Formula, Symmetry, Case, lab value, Method, Bulk modulus [GPa]
hcp Ru, P63/mmc, on the r2SCAN structure, bulk modulus = 327.1 GPa, RPA, 320
wolframite-type zinc tungstate, -, -, bulk modulus = 145 GPa (wolframite), "PET-OMAD, Reuss's bound at 300 K, on a structure that the potential relaxed and DFT didn't", 140